Within DFT-HSE06, Bi_La in hexagonal La₂O₃ (remark: this charge state isn't settled) is found to have a distance from the Bi atom to its nearest neighbour, O (charge +2) of 2.11 Å, a displacement of the Bi atom from the lattice site (charge +2) of 0.24 Å, a distance from the Bi atom to its nearest neighbour, O (charge 0) of 2.20 Å, a displacement of the Bi atom from the lattice site (charge 0) of 0.13 Å, a distance from the Bi atom to its nearest neighbour, O (charge -3) of 2.23 Å and a displacement of the Bi atom from the lattice site (charge -3) of 0.55 Å.

Within DFT-HSE06, Bi_Hf in ordered Hf₀.₅Zr₀.₅O₂ in Cmmm, No. 65 is found to have a distance from the Bi atom to its nearest neighbour, O (charge +1) of 2.07 Å, a displacement of the Bi atom from the lattice site (charge +1) of 0.00 Å, a distance from the Bi atom to its nearest neighbour, O (charge -1) of 2.25 Å and a displacement of the Bi atom from the lattice site (charge -1) of 0.01 Å.